Calculated properties

formula  case  method  remark  ΔBE(Hf 4f7/2) vs. the substrate peak [eV]
bare (001) surface of monoclinic HfO2  surface Hf atom (bonded to 5 O, and to Cl of the adsorbate; 0.6 Å below the adsorbate-free surface's top heavy atom) beside intact adsorbed ZrCl4, areal coverage of 0.95 per square nanometer  PBEsol ΔSCF on r2SCAN+rVV10 geometries  its lab check passed, but had no case like this; the surface is metastable, as it has a lower form; partly dissociated, with a bond stretched by over 18%; a bond of the surface opens; less sure for a transition metal in a compound  0.21